First-principles data

C4H8N2O4 (space group C2/m), +1.2% shear strain between [100] and [010]
functional: PET-MAD-S 1.6+D3(BJ) (machine-learned potential)
E_strain: 0.051 meV atom⁻¹
τ: 0.157 GPa

Al4In2AsPSb4 (space group Cm), +3.38% shear strain between [001] and [010]
functional: DFT-r2SCAN
E_strain: 3.370 meV atom⁻¹
τ: 1.106 GPa

LaY2ScP4 (space group Imma), -1.5% biaxial strain in the (001) plane
functional: PET-OMAD-S (machine-learned potential)
E_strain: 4.967 meV atom⁻¹
mean in-plane stress σ∥ (positive = tensile): -2.464 GPa

ordered Hg0.2Mg0.8S (space group I-4), +4.5% uniaxial strain along [110]
functional: CHGNet 0.3.0 (machine-learned potential)
E_strain: 2.840 meV atom⁻¹
uniaxial stress (tension positive): 0.906 GPa